Compound & Space group & System & Theory & Remark & Result \\
\hline
HfSiO4 & I41/amd & La on Hf's site next to Si on Hf's site, charge -2, spin 1/2, about C1 symmetry, nucleus: O with 1 Si at 1.59 Å and 1 Hf at 2.09 Å, 2.66 Å from the atom with the most spin & r2SCAN on HSE06 geometries & in a test radical the isotropic part was over 25% off the all-electron value & isotropic ¹⁷O hyperfine coupling a -86.6 MHz; axial ¹⁷O hyperfine coupling b (A∥ = a + 2b) -6.31 MHz \\
reaction Ni(tmeda)(CH3)Cl* → Ni(tmeda)Cl* + CH3* on Ni(111) & - & tmeda: tetramethylethylenediamine & harmonic transition-state theory on RPBE//rev-vdW-DF2 & the barrier may be far too high, as the path may not begin at the reactant's lowest pose; the saddle is mainly another motion than the bond's breaking; further bonds break past the saddle & log10 of the forward rate constant in s⁻¹ (200 °C) 5.1; log10 of the forward rate constant in s⁻¹ (300 °C) 6.4; log10 of the forward rate constant in s⁻¹ (400 °C) 7.3; log10 of the backward rate constant in s⁻¹ (300 °C, per site at unit coverages) -2.5 \\
I-covered (5.1 atoms/nm²), Co/Si-terminated CoSi(100) surface with one Cl adatom added & - & 1.17 nm² of surface per periodic cell & rev-vdW-DF2 & the layer rearranges into a higher form than its reference, and a lower one may exist; the search may have missed a lower arrangement of the layer & net Bader charge on the adsorbate -0.73 e; work function change on adsorption 0.11 eV; highest harmonic wavenumber of the adsorbate 293 cm-1 \\
intermediate II of the aqueous-phase hydrolysis of Si–N in SiF$_3$–N(SiH$_3$)$_2$ (silicon nitride cluster) & - & 1 further explicit water, in pure water, associative path; at this point: adduct & ωB97M-V/SMD//B3LYP-D4 & - & Si-N Wiberg bond order (bond to the leaving group) 0.40; intrinsic atomic orbital charge on the central Si 2.00 e; intrinsic atomic orbital charge on the leaving N -1.10 e; Si-O Wiberg bond order (new bond) 0.77 \\
amorphous Si$_{40}$C$_{44}$H$_{60}$ (SiC:H, [H] = 42 at.%) & - & reaction Si-Si + H2S → Si-SH + H-Si of one molecule with one Si-Si bond, one representative reaction site, Si(a)–Si(b) = 2.39 Å, attacked Si(a) bonded to 1 H, 2 C, 1 Si, leaving Si(b) bonded to 2 C, 2 Si, ∠Si(a)–Si(b)–X = 95°, 115°, 130° & r2SCAN+rVV10 & not checked against measurements; the glass is a bond-switching model & energy of the molecule beside the bond before it reacts (relative to the free gas and the empty glass) 0.33 eV \\
cyclo[C(O)CCH$_2$CHCHCHCHCH]* + O* → cyclo[C(O)CCH$_2$CHCHCCHCH]* + OH* on Rh(100) & - & - & harmonic transition-state theory on RPBE//rev-vdW-DF2 & a lower path, on which other bonds change too, may exist & log10 of the forward rate constant in s⁻¹ (200 °C, per site at unit coverages) -0.1; log10 of the forward rate constant in s⁻¹ (300 °C, per site at unit coverages) 2.1; log10 of the forward rate constant in s⁻¹ (400 °C, per site at unit coverages) 3.7; log10 of the backward rate constant in s⁻¹ (300 °C, per site at unit coverages) 0.0 \\
TaTiN$_2$ & I4$_1$/amd & H$_{\mathrm{i}}$ center, at 1 bar H$_2$, assuming no compound formation & RPBE on rescaled r2SCAN geometries & not checked against measurements; the real crystal is probably full of vacancies, unlike this ideal one & log10 of the solubility in H atoms per host atom (100 °C) -35.7; log10 of the solubility in H atoms per host atom (400 °C) -21.4; log10 of the solubility in H atoms per host atom (800 °C) -14.9 \\
amorphous Ga-Zn oxide (Ga:Zn = 1:2) & - & O atom (of a hydroxyl; neighbours Ga at 1.94 Å (which has 3 O), Zn at 2.10 Å (4 O), Zn at 2.12 Å (4 O); H at 0.981 Å; 0.98 Å from the defect) at interstitial H (charge -1; as a hydroxyl; nearest metals Zn at 2.4 Å, Zn at 2.5 Å, Ga at 2.6 Å, Zn at 2.7 Å and Ga at 3.2 Å) & LAK ΔSCF on r2SCAN geometries & a learned potential made the glass; the structure isn't a minimum in HSE06; metals trap two of the electrons, and in HSE06 such forms are almost never as stable as charge +1; includes a lasting rearrangement of the glass; without the cell's charged background, about 0.2 eV higher per unit of positive charge & core-level O 1s binding-energy shift (relative to its element's mean in the defect-free film) 1.46 eV \\